DFT results

W4CoAl7 [Imm2], on the lattice of Ti4CoAl7 | PBE | computed E<sub>gap</sub>: 0.00 eV
GeSi5N8 [I-4] | AM05 | computed E<sub>gap</sub>: 3.63 eV
Ba<sub>8</sub>NBi<sub>4</sub>F [No. 12] | LDA | computed E<sub>gap</sub>: 0.25 eV
wurtzite copper(I) iodide [No. 186], under uniaxial strain of +3% in the [0001] direction | LDA | computed E<sub>gap</sub>: 1.48 eV; vs observed: unstrained CuI (sphalerite, F-43m): band gap 2.95 eV (298 K, direct)
InAl2As2Sb [Imm2], +1.6% uniaxial strain along [010] | HSE06 | computed E<sub>gap</sub>: 1.34 eV
hcp silver [No. 194], initial structure: hcp | PBEsol | computed E<sub>gap</sub>: 0.00 eV; vs observed: Ag (phase not stated): band gap 0 eV (a metal, no gap)
Zr2Rh [I4/mcm], -2.25% biaxial strain in the (001) plane, other dimensions held | r2SCAN | computed E<sub>gap</sub>: 0.00 eV; vs observed: unstrained Zr2Rh (I4/mcm): band gap 0 eV (a metal, no gap)
silicon diselenide [No. 152], -1% (0001) biaxial strain | PBE0 | computed E<sub>gap</sub>: 2.97 eV; vs observed: unstrained SiSe2 (phase not stated): band gap 2.4 eV
LiNbSe<sub>3</sub> [No. 167], pressure: 1 GPa | PBEsol | computed E<sub>gap</sub>: 0.00 eV
In<sub>3</sub>AlAs<sub>4</sub> [No. 8], -1.5% (001) biaxial strain | HSE06@PBE | computed E<sub>gap</sub>: 0.90 eV
α-molybdenum disilicide, -2% (110) biaxial strain | optB86b-vdW | computed E<sub>gap</sub>: 0.00 eV
Na2Be3S4 [P-6m2] | HSE06@PBE | computed E<sub>gap</sub>: 3.46 eV
KLaZr<sub>2</sub>O<sub>6</sub> [No. 121], pressure: 4.5 GPa | HSE06 | computed E<sub>gap</sub>: 5.57 eV
InSrN [No. 131], fixed LiSrN cell | TPSS | computed E<sub>gap</sub>: 0.00 eV
Sc<sub>3</sub>InN<sub>4</sub> [No. 123], under uniaxial strain of +2% in the [100] direction | PBE0 | computed E<sub>gap</sub>: 1.98 eV
GaAlN<sub>2</sub> [No. 156], +0.5% (10-10) biaxial strain | HSE06@PBE | computed E<sub>gap</sub>: 3.83 eV